First-principles data

optB88-vdW//rev-vdW-DF2 run on reaction Ru(MeCp)2(g) + 31/2 O2(g) → Ru(s) + 12 CO2(g) + 7 H2O(g) (remark: this method missed its lab check, putting depositions too far uphill) finished: reaction energy (electronic) = -64.35 eV, free energy of reaction, ΔGr, at 200 °C and a partial pressure of 1 bar for each gas = -65.34 eV, free energy of reaction, ΔGr, at 300 °C and a partial pressure of 1 bar for each gas = -65.64 eV, free energy of reaction, ΔGr, at 400 °C and a partial pressure of 1 bar for each gas = -65.94 eV
RPBE//rev-vdW-DF2 run on reaction Mo((CH3)3CN)2Cl2(g) + 1/2 CH3OH(g) → Mo(s) + 2 CH3C(CH3)NH(g) + C2H4(g) + 1/2 CO(g) + 2 HCl(g) (remark: this method missed its lab check, putting depositions too far uphill) finished: reaction energy (electronic) = 3.26 eV, free energy of reaction, ΔGr, at 200 °C and a partial pressure of 1 bar for each gas = -0.10 eV, free energy of reaction, ΔGr, at 300 °C and a partial pressure of 1 bar for each gas = -0.72 eV, free energy of reaction, ΔGr, at 400 °C and a partial pressure of 1 bar for each gas = -1.33 eV
r2SCAN+rVV10//rev-vdW-DF2 run on reaction Rh(acac)(cod)(g) + 3/4 AlH3(N(CH3)3)(g) → Rh(s) + 3/4 AlH3(g) + CH2CO(g) + 23/4 C2H4(g) + 3/4 HCN(g) + CO(g), acac: acetylacetonate, cod: 1,5-cyclooctadiene (remark: this method missed its lab check, putting depositions too far uphill) finished: reaction energy (electronic) = 8.90 eV, free energy of reaction, ΔGr, at 200 °C and a partial pressure of 1 bar for each gas = 1.99 eV, free energy of reaction, ΔGr, at 300 °C and a partial pressure of 1 bar for each gas = 0.71 eV, free energy of reaction, ΔGr, at 400 °C and a partial pressure of 1 bar for each gas = -0.56 eV